Computed values

Calculations on Re on Si's site in diamond cubic Si in Fd-3m (in its lowest form at each charge) with r²SCAN yield a lowest eigenvalue of the elastic dipole tensor in charge state 0 (positive for lattice expansion) of 0.5 eV, an intermediate eigenvalue of the elastic dipole tensor in charge state 0 (positive for lattice expansion) of 0.5 eV and an elastic dipole tensor, max. principal value (q = 0, > 0 for expansion) of 2.1 eV.

With HSE06, we obtain for the C(i)-B(C) complex in 4H-SiC (global-minimum configuration found for each charge state) (remark: not checked against measurements) a lowest principal value of the elastic dipole tensor for q = -1, E_F = E_VBM (positive = expansive) of 16.0 eV, a middle of the three eigenvalues of the elastic dipole P, charge state q = -1, Fermi level pinned at the VBM, P > 0 for expansion of 22.2 eV and a largest principal value of the elastic dipole tensor in charge state -1 with the Fermi level at the VBM (positive for lattice expansion) of 28.1 eV.